Calculations on Sb substituting for Se in TiSn3S6Se2 (space group C2) (1 in 4) with r²SCAN (remark: doubtful: the cells may differ in a second way, such as a distortion that only some of them made, so their differences needn't come from the stated change) yield an average distance from the dopant site to its 3 nearest neighbors of 2.881 Å.
Calculations on Al substituting for Te in Bi2TeO5 (space group Aem2) (1 in 4) with r2SCAN+D3(BJ) yield an average distance from the dopant site to its 3 nearest neighbors of 1.766 Å and a volume change per atom of -5.521 %.
Calculations on Zr(Te) (site 1 of 3) in α-As2Te3 (space group C2/m) (1 in every 18 substituted) with r2SCAN+rVV10 yield an average distance from the dopant site to its 3 nearest neighbors of 2.852 Å and a volume change per atom of -2.531 %.
Calculations on Cl(O) (next to 2 Ir and 1 W) in IrWO5 (space group Amm2) (1 in every 20 substituted) with r²SCAN (remark: doubtful: the cells may differ in a second way, such as a distortion that only some of them made, so their differences needn't come from the stated change) yield an average distance from the dopant site to its 3 nearest neighbors of 2.392 Å.
Calculations on Mo(Bi) in Pd2BiTe3 (space group P-3m1) (1 in every 6 substituted) with r²SCAN yield an average distance from the dopant site to its 3 nearest neighbors of 2.756 Å and a volume change per atom of 0.313 %.
Calculations on Sn substituting for Se (site 1 of 2) in β-SeO2 (space group Pmc21) (1 in 16) with r2SCAN+D3(BJ) yield an average distance from the dopant site to its 3 nearest neighbors of 2.044 Å and a volume change per atom of 3.891 %.
With r²SCAN, we obtain for Ga substituting for B in RuB2 (space group Pmmn) (1 in 16) (remark: doubtful: two programs disagree under PBEsol) an average distance from the dopant site to its 3 nearest neighbors of 2.120 Å.
Calculations on Si substituting for O in pyrite-type SnO2 (space group Pa-3) (12.5% Si) with HSE yield an average distance from the dopant site to its 3 nearest neighbors of 2.238 Å and a volume change per atom of 33.02 %.